{"formula": "MnPt5Ge", "sg": "No. 123", "xc": "r2SCAN meta-GGA", "bulk resistivity times mean free path along the axis where the product is largest [×10⁻¹⁶ Ω m²]": 12.8, "current spin polarization [%]": 26}
{"formula": "TiNbMn", "sg": "Imma", "xc": "r2SCAN meta-GGA", "bulk resistivity times mean free path along the axis where the product is largest [×10⁻¹⁶ Ω m²]": 20.7, "current spin polarization [%]": 30}
{"formula": "Ba2PdAu3Zn4", "sg": "No. 115", "xc": "r2SCAN meta-GGA", "bulk resistivity times mean free path along the axis where the product is largest [×10⁻¹⁶ Ω m²]": 27.8}
{"formula": "TbNiAl2", "sg": "No. 63", "xc": "r2SCAN meta-GGA", "bulk resistivity times mean free path along the axis where the product is largest [×10⁻¹⁶ Ω m²]": 25.6}
{"formula": "LaCoIn", "sg": "C2/m", "xc": "r2SCAN meta-GGA", "bulk resistivity times mean free path along the axis where the product is largest [×10⁻¹⁶ Ω m²]": 63.4}
{"formula": "PdAuSn4", "sg": "No. 14", "xc": "r2SCAN meta-GGA", "bulk resistivity times mean free path along the axis where the product is largest [×10⁻¹⁶ Ω m²]": 19.9}
{"formula": "CaAg3Al5", "sg": "No. 63", "xc": "r2SCAN meta-GGA", "bulk resistivity times mean free path along the axis where the product is largest [×10⁻¹⁶ Ω m²]": 31.1}
{"formula": "ordered YIn1.5Ga1.5", "sg": "No. 47", "xc": "r2SCAN meta-GGA", "bulk resistivity times mean free path along the axis where the product is largest [×10⁻¹⁶ Ω m²]": 15.1}
{"formula": "Mg4HfIn5", "sg": "P4/mmm", "xc": "r2SCAN meta-GGA", "bulk resistivity times mean free path along the axis where the product is largest [×10⁻¹⁶ Ω m²]": 17.8}
{"formula": "La2IrPd3Sb4", "sg": "No. 115", "xc": "r2SCAN meta-GGA", "bulk resistivity times mean free path along the axis where the product is largest [×10⁻¹⁶ Ω m²]": 35.7}
{"formula": "Pd8B2Sb", "sg": "No. 12", "xc": "r2SCAN meta-GGA", "bulk resistivity times mean free path along the axis where the product is largest [×10⁻¹⁶ Ω m²]": 18.2}
{"formula": "Pd6Au3Ga", "sg": "No. 11", "xc": "r2SCAN meta-GGA", "bulk resistivity times mean free path along the axis where the product is largest [×10⁻¹⁶ Ω m²]": 16.8}
{"formula": "Y4GeAsTe2", "sg": "No. 10", "xc": "r²SCAN+rVV10", "bulk resistivity times mean free path along the axis where the product is largest [×10⁻¹⁶ Ω m²]": 32.7}
{"formula": "Ba3Ta2MoO9", "sg": "No. 164", "xc": "r²SCAN+U", "bulk resistivity times mean free path along the axis where the product is largest [×10⁻¹⁶ Ω m²]": 44.1, "current spin polarization [%]": -100}
{"formula": "Li2AgMnBr6", "sg": "No. 1", "xc": "r²SCAN+U+rVV10", "bulk resistivity times mean free path along the axis where the product is largest [×10⁻¹⁶ Ω m²]": 155, "current spin polarization [%]": 100}
{"formula": "FeRhF", "sg": "No. 10", "xc": "r2SCAN meta-GGA", "bulk resistivity times mean free path along the axis where the product is largest [×10⁻¹⁶ Ω m²]": 337}
{"formula": "PdPt2Au8", "sg": "No. 12", "xc": "r2SCAN meta-GGA", "bulk resistivity times mean free path along the axis where the product is largest [×10⁻¹⁶ Ω m²]": 17.1}
{"formula": "La6Pd2Al", "sg": "No. 71", "xc": "r2SCAN meta-GGA", "bulk resistivity times mean free path along the axis where the product is largest [×10⁻¹⁶ Ω m²]": 30.4}
{"formula": "ZrRhAs", "sg": "No. 62", "xc": "r2SCAN meta-GGA", "bulk resistivity times mean free path along the axis where the product is largest [×10⁻¹⁶ Ω m²]": 224}
{"formula": "Ti10Ga3Sb3", "sg": "No. 189", "xc": "r2SCAN meta-GGA", "bulk resistivity times mean free path along the axis where the product is largest [×10⁻¹⁶ Ω m²]": 32.7}
{"formula": "BaYNi10", "sg": "No. 47", "xc": "r2SCAN meta-GGA", "bulk resistivity times mean free path along the axis where the product is largest [×10⁻¹⁶ Ω m²]": 15.9, "current spin polarization [%]": 13}
{"formula": "CaLaMg2", "sg": "No. 123", "xc": "r2SCAN meta-GGA", "bulk resistivity times mean free path along the axis where the product is largest [×10⁻¹⁶ Ω m²]": 46.5}
{"formula": "Sr4Zn2Ga", "sg": "No. 166", "xc": "r2SCAN meta-GGA", "bulk resistivity times mean free path along the axis where the product is largest [×10⁻¹⁶ Ω m²]": 33.4}
{"formula": "Nb3S4", "sg": "No. 164", "xc": "r²SCAN+rVV10", "bulk resistivity times mean free path along the axis where the product is largest [×10⁻¹⁶ Ω m²]": 155}